{"compound": "CH₂CHCHCH₂-precovered Ru(0001) (2.0 CH₂CHCHCH₂ per nm²) with adsorbed CH₂CH₂OH", "system": "surface cell area 1.02 nm²", "method": "rev-vdW-DF2", "shortest C–Ru bond length between adsorbate and surface [angstrom]": 2.17, "shortest O–Ru bond length between adsorbate and surface [angstrom]": 2.28, "length of the longest C-H bond within the adsorbed species [angstrom]": 1.15, "internal C-C bond length of the adsorbate [angstrom]": 1.52, "length of the C–O bond in the adsorbed state [angstrom]": 1.46, "length of the O–H bond in the adsorbed state [angstrom]": 0.99}
{"compound": "moly disilicide (MoSi₂)", "space_group": "I4/mmm, #139", "system": "brittle cleavage on a (001) plane containing an interstitial carbon layer, C11b, C areal density 2.44 atoms/nm², i.e. 1 per 4 primitive cells of the cleavage plane, no net charge, cleavage between layers separated by 1.33 Å, symmetric Si termination", "method": "PBEsol on rescaled r2SCAN geometries", "remark": "not checked against measurements", "change in relaxed cleavage energy per carbon atom (energy of segregation from the crystal to the cleaved surface, negative means embrittlement) [eV]": -3.74, "relative change in relaxed work of separation with respect to the pure crystal [%]": -27.9, "Griffith work of fracture after relaxation (both fracture surfaces together) [J/m^2]": 3.80}
{"compound": "adsorbed CO₂ on the Al/Cu-terminated (001) facet of the η2 phase of CuAl (lattice parameters a > c > b)", "method": "detailed balance with unit sticking on RPBE//rev-vdW-DF2", "remark": "the same calculation in rev-vdW-DF2 missed its lab check on binding energies", "log10 of the desorption rate constant in s⁻¹ at 200 °C": 8.7, "log10 of the desorption rate constant in s⁻¹ at 300 °C": 10.1, "log10 of the desorption rate constant in s⁻¹ at 400 °C": 11.0}
{"compound": "gaseous GaMe2(SH)", "system": "name: dimethyl(sulfanyl)gallium", "method": "binary-encounter-Bethe (BEB) theory on Hartree-Fock orbitals with an ωB97M-V threshold", "remark": "this method missed its lab check", "total electron-impact ionization cross section at the peak [Å²]": 12.8}
{"compound": "a-In–Ga–Zn–O with cation ratio In:Ga:Zn = 1:2:1", "system": "hydroxyl's O at interstitial H (charge -1; with two electrons trapped on metals)", "method": "r2SCAN ΔSCF", "remark": "a learned potential made the glass; some sites may ionize in a larger cell; most sites include a lasting rearrangement of the glass; most sites are probably less stable than at charge +1", "1σ spread of the O 1s core-level binding-energy shift over 33 sites [eV]": 0.58}
{"compound": "CH₂C(O)CHCC(a) → CH₂CCHCC(a) + O(a) on the Al-terminated (100) face of NiAl", "method": "r2SCAN+rVV10//rev-vdW-DF2", "remark": "the same calculation in rev-vdW-DF2 missed its lab check; no saddle was found on the path", "maximum energy along the proposed reaction path, relative to the adsorbed reactant [eV]": 0.97}
{"compound": "V_In near the interface of Al₂O₃ with cation-terminated In₀.₅Ga₀.₅As(001)", "system": "0.3 Å into the In0.5Ga0.5As from interface 2, the lower cation-terminated (001) face of In0.5Ga0.5As against Al2O3, at a site bonded to 2 As + 3 O, Fermi level at the VBM of In0.5Ga0.5As, against tetragonal In", "method": "HISS", "remark": "one site in one model; includes a wider rearrangement of the stack; a hybrid's energy for a metal is a doubtful reference; not checked against measurements", "E_f (q = +2) [eV]": 2.97, "E_f (q = -2) [eV]": 4.99, "E_f (q = -3) [eV]": 5.99}
{"compound": "diamond-cubic Ge", "space_group": "Fd-3m", "system": "As on Ge's site next to Sb on Ge's site, at the measured lattice, charge 0, atom: Ge with 1 As at 2.43 Å and 3 Ge at 2.45 to 2.46 Å, 2.4 Å from the defect", "method": "DFT (r2SCAN)", "ground-state partial charge on germanium from Bader analysis [e]": 0.09, "shift in the QTAIM atomic charge of Ge from its value in the defect-free crystal [e]": 0.09}